DFT results

When Sc2Cu2GeSn (P3m1) is calculated with PET-OMAD-S (machine-learned potential), the isotropic shear modulus μ (Hill approximation) is 64.47 GPa, the Hill Young's modulus EH is 158.7 GPa, the C11 is 193.1 GPa, the C12 is 80.34 GPa, the C13 is 47.58 GPa and the C33 is 158.9 GPa.
When CaNiSiGe2 (I4mm) is calculated with PET-OMat-S (machine-learned potential), the isotropic shear modulus μ (Hill approximation) is 34.33 GPa, the Hill Young's modulus EH is 90.65 GPa, the C11 is 112.4 GPa, the C12 is 69.58 GPa, the C13 is 64.04 GPa and the C33 is 138.4 GPa.
When Ta3MoV2C6 (P4mm) is calculated with PET-OMat-S (machine-learned potential), the isotropic shear modulus μ (Hill approximation) is 172.9 GPa, the Hill Young's modulus EH is 435.1 GPa, the C11 is 529.5 GPa, the C12 is 233.9 GPa, the C13 is 144.9 GPa and the C33 is 591.3 GPa.
We ran PET-MAD-S 1.6 (machine-learned potential) on Ir4PtAl5 (P4/mmm) (remark: doubtful: it relaxed to a cell whose proportions differ from the given one's by over 8%) and found that its isotropic shear modulus μ (Hill approximation) is 85.45 GPa, its Hill Young's modulus EH is 223.6 GPa, its C11 is 258.2 GPa, its C12 is 168.8 GPa, its C13 is 158.4 GPa and its C33 is 264.2 GPa.
When Pd5Ni (P4/mmm) is calculated with EAM (force field), the isotropic shear modulus μ (Hill approximation) is 49.39 GPa, the Hill Young's modulus EH is 135.8 GPa, the C11 is 263.8 GPa, the C12 is 121.7 GPa, the C13 is 162.9 GPa and the C33 is 209.4 GPa.
We ran HSE06 on Ta4NbV2 (Cmmm) and found that its isotropic shear modulus μ (Hill approximation) is 67.84 GPa, its Hill Young's modulus EH is 183.4 GPa, its ω_max(Γ) of the simulation cell is 322.1 cm^-1, its ΔH_mix relative to Ta4V3 (P6/mmm) and Ta4Nb3 (P6/mmm) is -3.408 meV per atom, its νH is 0.352 and its vL (polycrystal) is 4.787 km s⁻¹.
We ran PET-MAD-S 1.6+D3(BJ) (machine-learned potential) on BaMgS2O8 (R-3) and found that its isotropic shear modulus μ (Hill approximation) is 39.09 GPa, its Hill Young's modulus EH is 97.20 GPa, its C11 is 131.3 GPa, its C12 is 35.42 GPa, its C13 is 44.14 GPa and its C33 is 74.63 GPa.
When MgCu2GeTeSe3 (Cm) is calculated with PBEsol, the isotropic shear modulus μ (Hill approximation) is 21.78 GPa, the Hill Young's modulus EH is 58.32 GPa, the ω_max(Γ) of the simulation cell is 279.7 cm^-1, the ΔH_mix relative to MgCu2GeSe4 (I-42m) and MgCu2GeTe4 (I-42m) is 8.939 meV per atom, the νH is 0.339 and the vL (polycrystal) is 4.152 km s⁻¹.
When Ca2NiAuIn4 (Amm2) is calculated with MACE-MPA-0 (machine-learned potential), the isotropic shear modulus μ (Hill approximation) is 23.55 GPa, the Hill Young's modulus EH is 60.94 GPa, the ω_max(Γ) of the simulation cell is 160.9 cm^-1, the ΔH_mix relative to CaNiIn2 (Cmcm) and CaAuIn2 (Cmcm) is 5.565 meV per atom, the νH is 0.294 and the vL (polycrystal) is 3.371 km s⁻¹.
We ran PET-MAD-S 1.6 (machine-learned potential) on Au2HPS4 (P1) and found that its isotropic shear modulus μ (Hill approximation) is 3.61 GPa, its Hill Young's modulus EH is 8.99 GPa, its νH is 0.244, its vL (polycrystal) is 1.504 km s⁻¹, its transverse wave speed cT in a polycrystalline solid is 0.875 km s⁻¹ and its Debye temperature from elastic wave velocities is 99.69 K.
We ran PET-OMAD-S (machine-learned potential) on Y3GeTe2 (P-3m1) and found that its isotropic shear modulus μ (Hill approximation) is 34.73 GPa, its Hill Young's modulus EH is 88.26 GPa, its C11 is 109.4 GPa, its C12 is 31.58 GPa, its C13 is 51.46 GPa and its C33 is 89.35 GPa.
When Sc4TiO8 (C2/m) is calculated with MACE-MPA-0 (machine-learned potential), the isotropic shear modulus μ (Hill approximation) is 56.97 GPa, the Hill Young's modulus EH is 146.5 GPa, the νH is 0.286, the vL (polycrystal) is 7.265 km s⁻¹, the transverse wave speed cT in a polycrystalline solid is 3.979 km s⁻¹ and the Debye temperature from elastic wave velocities is 567.3 K.
We ran MACE-MPA-0 (machine-learned potential) on Nb5W3 (R32) and found that its isotropic shear modulus μ (Hill approximation) is 41.99 GPa, its Hill Young's modulus EH is 117.9 GPa, its ω_max(Γ) of the simulation cell is 197.9 cm^-1, its mixing energy relative to W and Nb in the Pm-3n structure is 39.64 meV per atom, its νH is 0.404 and its vL (polycrystal) is 4.667 km s⁻¹.
When InGa3AlN5 (Imm2) is calculated with PET-OMat-S (machine-learned potential), the isotropic shear modulus μ (Hill approximation) is 93.54 GPa, the Hill Young's modulus EH is 234.7 GPa, the νH is 0.255, the HV (empirical estimate) is 14.12 GPa, the vL (polycrystal) is 7.072 km s⁻¹ and the transverse wave speed cT in a polycrystalline solid is 4.058 km s⁻¹.
When RhPt2Zn (Cmmm) is calculated with PET-OMat-S (machine-learned potential), the isotropic shear modulus μ (Hill approximation) is 84.49 GPa, the Hill Young's modulus EH is 223.1 GPa, the νH is 0.320, the vL (polycrystal) is 4.505 km s⁻¹, the transverse wave speed cT in a polycrystalline solid is 2.316 km s⁻¹ and the Debye temperature from elastic wave velocities is 315.1 K.
When CsYCdCl6 (P312) is calculated with PET-OMAD-S+D3(BJ) (machine-learned potential), the isotropic shear modulus μ (Hill approximation) is 6.06 GPa, the Hill Young's modulus EH is 16.09 GPa, the C11 is 34.92 GPa, the C12 is 19.55 GPa, the C13 is 12.57 GPa and the C33 is 11.99 GPa.
We ran EAM (force field) on CoPt5Ni2 (I4/mmm) and found that its isotropic shear modulus μ (Hill approximation) is 68.27 GPa, its Hill Young's modulus EH is 187.3 GPa, its ω_max(Γ) of the simulation cell is 227.4 cm^-1, its ΔH_mix relative to Co3Ni (Pm-3m) and Pt3Ni (Pm-3m) is -51.14 meV per atom, its νH is 0.372 and its vL (polycrystal) is 4.319 km s⁻¹.
When Cd2Si2PAs3 (C2) is calculated with MACE-MPA-0 (machine-learned potential), the isotropic shear modulus μ (Hill approximation) is 24.87 GPa, the Hill Young's modulus EH is 66.38 GPa, the νH is 0.335, the vL (polycrystal) is 4.637 km s⁻¹, the transverse wave speed cT in a polycrystalline solid is 2.312 km s⁻¹ and the Debye temperature from elastic wave velocities is 267.9 K.
We ran PET-MAD-S 1.6 (machine-learned potential) on YSc2InN4 (I4/mmm) and found that its isotropic shear modulus μ (Hill approximation) is 122.5 GPa, its Hill Young's modulus EH is 300.2 GPa, its C11 is 331.0 GPa, its C12 is 93.04 GPa, its C13 is 113.6 GPa and its C33 is 337.6 GPa.
When KLuIn2Br6 (R3) is calculated with PET-OMat-S (machine-learned potential), the isotropic shear modulus μ (Hill approximation) is 3.22 GPa, the Hill Young's modulus EH is 8.84 GPa, the C11 is 18.31 GPa, the C12 is 13.60 GPa, the C13 is 8.82 GPa and the C33 is 11.95 GPa.
We ran rigid-ion Morse (force field) on Sc2ZnO4 (R3m) and found that its isotropic shear modulus μ (Hill approximation) is 55.18 GPa, its Hill Young's modulus EH is 149.2 GPa, its C11 is 276.8 GPa, its C12 is 205.1 GPa, its C13 is 91.10 GPa and its C33 is 226.1 GPa.
We ran PET-OMat-S (machine-learned potential) on HfZrC (Pmn21) and found that its isotropic shear modulus μ (Hill approximation) is 94.15 GPa, its Hill Young's modulus EH is 237.2 GPa, its νH is 0.260, its vL (polycrystal) is 5.590 km s⁻¹, its transverse wave speed cT in a polycrystalline solid is 3.185 km s⁻¹ and its Debye temperature from elastic wave velocities is 411.5 K.
We ran PET-OMAD-S (machine-learned potential) on Ta3NbV2C6 (P3m1) and found that its isotropic shear modulus μ (Hill approximation) is 164.4 GPa, its Hill Young's modulus EH is 416.2 GPa, its C11 is 508.1 GPa, its C12 is 174.5 GPa, its C13 is 211.0 GPa and its C33 is 452.6 GPa.
We ran MACE-MPA-0 (machine-learned potential) on Sr4OSe3 (Pmmm) and found that its isotropic shear modulus μ (Hill approximation) is 20.75 GPa, its Hill Young's modulus EH is 54.34 GPa, its νH is 0.309, its vL (polycrystal) is 4.101 km s⁻¹, its transverse wave speed cT in a polycrystalline solid is 2.155 km s⁻¹ and its Debye temperature from elastic wave velocities is 236.2 K.
We ran rVV10 on ordered SnS1.75Te0.25 (Pm) and found that its isotropic shear modulus μ (Hill approximation) is 16.28 GPa, its Hill Young's modulus EH is 42.02 GPa and its νH is 0.290.
When Ta5MoPt2 (P-4m2) is calculated with EAM (force field), the isotropic shear modulus μ (Hill approximation) is 61.69 GPa, the Hill Young's modulus EH is 167.6 GPa, the ω_max(Γ) of the simulation cell is 258.4 cm^-1, the ΔH_mix relative to Mo3Pt (Pm-3n) and Ta3Pt (Pm-3n) is -32.65 meV per atom, the νH is 0.358 and the vL (polycrystal) is 4.135 km s⁻¹.
We ran Stillinger-Weber (force field) on HgZnSSe (R3m) and found that its isotropic shear modulus μ (Hill approximation) is 28.27 GPa, its Hill Young's modulus EH is 74.82 GPa, its C11 is 110.9 GPa, its C12 is 51.21 GPa, its C13 is 48.57 GPa and its C33 is 117.1 GPa.
We ran EAM (force field) on Pd6FeCoAg4 (I4/mmm) (remark: not the ground state) and found that its isotropic shear modulus μ (Hill approximation) is 43.82 GPa, its Hill Young's modulus EH is 119.9 GPa, its ω_max(Γ) of the simulation cell is 242.6 cm^-1, its ΔH_mix relative to Pd3FeAg2 (P4/mmm) and Pd3CoAg2 (P4/mmm) is -1.630 meV per atom, its νH is 0.368 and its vL (polycrystal) is 4.374 km s⁻¹.
When Cs2RuBr2Cl4 (I4/mmm) is calculated with MACE-MPA-0 (machine-learned potential), the isotropic shear modulus μ (Hill approximation) is 4.25 GPa, the Hill Young's modulus EH is 10.91 GPa, the ω_max(Γ) of the simulation cell is 278.1 cm^-1, the νH is 0.284, the vL (polycrystal) is 2.001 km s⁻¹ and the transverse wave speed cT in a polycrystalline solid is 1.099 km s⁻¹.
We ran PBEsol on ScAlO3 (P2_1/m) and found that its isotropic shear modulus μ (Hill approximation) is 72.47 GPa, its Hill Young's modulus EH is 188.1 GPa, its νH is 0.298, its vL (polycrystal) is 8.650 km s⁻¹ and its transverse wave speed cT in a polycrystalline solid is 4.642 km s⁻¹. Measurements on ScAlO3 (perovskite, Pnma) find a shear modulus of 140 GPa (isotropic aggregate value), a longitudinal speed of sound of 10.08 km/s (isotropic aggregate) and a transverse speed of sound of 5.72 km/s (isotropic aggregate value).
We ran SevenNet-0 (machine-learned potential) on Ir6PbGe5 (R32) and found that its isotropic shear modulus μ (Hill approximation) is 27.57 GPa, its Hill Young's modulus EH is 77.94 GPa, its ω_max(Γ) of the simulation cell is 193.6 cm^-1, its ΔH_mix relative to IrPb (P63/mmc) and IrGe (P63/mmc) is -77.62 meV per atom, its νH is 0.414 and its vL (polycrystal) is 3.625 km s⁻¹.
When Zr2Co2Ag (Immm) is calculated with PET-OMat-S (machine-learned potential), the isotropic shear modulus μ (Hill approximation) is 26.78 GPa, the Hill Young's modulus EH is 75.36 GPa, the νH is 0.407, the vL (polycrystal) is 4.575 km s⁻¹, the transverse wave speed cT in a polycrystalline solid is 1.811 km s⁻¹ and the Debye temperature from elastic wave velocities is 239.5 K.